Computed values

Within PBEsol, a (001)-oriented surface of Sr2SiF8 (C2/m) (8.7 Å film) is found to have a calculated E_gap of 5.7 eV.